Simulation summary

ωB97X-D3(BJ) run on gas-phase abstraction pathway from GeH4 + NH2 to GeH3 + NH3 finished: Ge–H interatomic distance for the bond that reacts in the first reactant = 1.53 angstrom, Mayer bond index for the Ge-H bond that reacts in the first reactant = 0.96, Ge partial charge in the first reactant (Hirshfeld scheme) = 0.24 e
B3LYP-D4/C-PCM run on transition state in the aqueous oxidation of the Ge-H bond of Ge(GeH3)3-H (a cluster model of germanium) by H2SO5, 3 further explicit waters, etchant at 1 mol/L, its parts already together, one-step oxidation; at this point: Ge-O forms, H-O forms, Ge-H breaks and O-O breaks finished: Ge–H distance to the leaving group = 1.628 angstrom, imag. freq. (abs. value) = 770 cm^-1, Ge-O distance (forming bond) = 3.045 angstrom, ∠(incoming group···central atom–leaving group) = 10 °
B3LYP-D4/C-PCM run on second transition state in the aqueous cleavage of the Ge-H bond of GeH(GeH3)2-H (a cluster model of germanium) by NH2O⁻, 3 further explicit waters, etchant at 1 mol/L, associative path; at this point: Ge-H breaks and 2 H transfers finished: Ge–H distance to the leaving group = 2.193 angstrom, imag. freq. (abs. value) = 807 cm^-1